DFT results

A V$_\text{N}$-Hf$_\text{Al}$ pair in wurtzite AlN (charge -1, spin 1/2, about C1 symmetry, nucleus: Al with 3 N at 1.92 to 1.95 Å, 2.76 Å from the atom with the most spin) was studied in DD-PBE0 on HSE06 geometries (remark: the isotropic part lacks core polarization), where its isotropic ²⁷Al HFCC equals -45.1 MHz and its ²⁷Al anisotropic hyperfine constant b (A∥ = a + 2b) equals 2.81 MHz.